Simulation summary

NaScBi₂O₆ [R3] was studied in SevenNet-0 (machine-learned potential), where its B0 equals 85 GPa. Ti₄Ru₅Al [P4/mmm] was studied in SevenNet-l3i5 (machine-learned potential), where its min. optical phonon freq. at Γ (imag. as negative) equals 58.52 cm⁻¹.